Q: What does r2SCAN+rVV10 give for a-Te77Si18Ge5 (remark: a learned potential made the glass)?
A: The density is 4.871 g/cm³, the Young's modulus is 16.1 GPa, the mean coordination is 2.52, the mean bond length is 2.629 Å and the formation energy is 0.0524 eV/atom.